- CuCa3Sr [P21/m, no. 11]: r²SCAN e-ph-limited resistivity at room temperature, minimised over current direction 19.94 μΩ-cm
- AlZn5Ni6 [P2/m, no. 10]: PBEsol e-ph-limited resistivity at room temperature, minimised over current direction 2.93 μΩ-cm, resistivity anisotropy ρ_max/ρ_min 2.03, resistivity due to phonon scattering at 77 K, calculated with Ziman's formula 0.64 μΩ-cm, temperature coefficient of resistivity (TCR) due to electron-phonon scattering at room temperature 0.367 % per K, electron mean free time in the Drude model at room temperature 29.4 fs, plasma frequency (PBEsol) 6.16 eV
- CoSrSi [P4/nmm, no. 129]: PBEsol e-ph-limited resistivity at room temperature, minimised over current direction 15.45 μΩ-cm, resistivity anisotropy ρ_max/ρ_min 1.40, resistivity due to phonon scattering at 77 K, calculated with Ziman's formula 2.77 μΩ-cm, temperature coefficient of resistivity (TCR) due to electron-phonon scattering at room temperature 0.376 % per K, electron mean free time in the Drude model at room temperature 22.6 fs, plasma frequency (PBEsol) 3.36 eV
- GaPd2 [Pnma, no. 62]: r²SCAN e-ph-limited resistivity at room temperature, minimised over current direction 12.87 μΩ-cm
- Al4ZrC4 [P-3m1, no. 164]: PBEsol e-ph-limited resistivity at room temperature, minimised over current direction 38.37 μΩ-cm, resistivity anisotropy ρ_max/ρ_min 38.88, resistivity due to phonon scattering at 77 K, calculated with Ziman's formula 3.81 μΩ-cm, temperature coefficient of resistivity (TCR) due to electron-phonon scattering at room temperature 0.492 % per K, electron mean free time in the Drude model at room temperature 21.0 fs, plasma frequency (PBEsol) 2.03 eV
- Sc5S7 [C2/m]: r²SCAN e-ph-limited resistivity at room temperature, minimised over current direction 37.20 μΩ-cm
- Al4NiSr [Pmma, no. 51]: r²SCAN e-ph-limited resistivity at room temperature, minimised over current direction 22.71 μΩ-cm
- Al3Pt4Nd2 [Cmce, no. 64]: r²SCAN e-ph-limited resistivity at room temperature, minimised over current direction 68.10 μΩ-cm
- AlZr3C [Cmcm, no. 63]: r²SCAN e-ph-limited resistivity at room temperature, minimised over current direction 21.15 μΩ-cm
- Zr3C2N [P-3m1]: PBEsol e-ph-limited resistivity at room temperature, minimised over current direction 10.24 μΩ-cm, resistivity anisotropy ρ_max/ρ_min 1.55, resistivity due to phonon scattering at 77 K, calculated with Ziman's formula 0.64 μΩ-cm, temperature coefficient of resistivity (TCR) due to electron-phonon scattering at room temperature 0.501 % per K, electron mean free time in the Drude model at room temperature 15.8 fs, plasma frequency (PBEsol) 5.16 eV
- Ti2ScN2 [Immm, no. 71]: r²SCAN e-ph-limited resistivity at room temperature, minimised over current direction 23.22 μΩ-cm
- Ta3HfC4 [Pm-3m, no. 221]: PBEsol e-ph-limited resistivity at room temperature, minimised over current direction 15.22 μΩ-cm, resistivity anisotropy ρ_max/ρ_min 1.00, resistivity due to phonon scattering at 77 K, calculated with Ziman's formula 2.18 μΩ-cm, temperature coefficient of resistivity (TCR) due to electron-phonon scattering at room temperature 0.412 % per K, electron mean free time in the Drude model at room temperature 6.0 fs, plasma frequency (PBEsol) 7.30 eV
- Mg2BaSi2 [I4/mmm, no. 139]: PBEsol e-ph-limited resistivity at room temperature, minimised over current direction 43.91 μΩ-cm, resistivity anisotropy ρ_max/ρ_min 1.01, resistivity due to phonon scattering at 77 K, calculated with Ziman's formula 6.07 μΩ-cm, temperature coefficient of resistivity (TCR) due to electron-phonon scattering at room temperature 0.373 % per K, electron mean free time in the Drude model at room temperature 17.5 fs, plasma frequency (PBEsol) 2.52 eV
- InPd5As [P4/mmm, no. 123]: PBEsol e-ph-limited resistivity at room temperature, minimised over current direction 8.40 μΩ-cm, resistivity anisotropy ρ_max/ρ_min 1.66, resistivity due to phonon scattering at 77 K, calculated with Ziman's formula 2.06 μΩ-cm, temperature coefficient of resistivity (TCR) due to electron-phonon scattering at room temperature 0.353 % per K, electron mean free time in the Drude model at room temperature 40.8 fs, plasma frequency (PBEsol) 3.24 eV
- Co4Fe2MnGe [I4/mmm, no. 139]: PBEsol e-ph-limited resistivity at room temperature, minimised over current direction 7.89 μΩ-cm, average transport spin polarization P (phonon scattering only) 89 %, unsigned mean current spin polarisation with phonon scattering alone 89 %, max. current spin polarization P_max over all directions (e–ph scattering only) 91 %
- ScTiRu2 [Fm-3m]: r²SCAN e-ph-limited resistivity at room temperature, minimised over current direction 5.85 μΩ-cm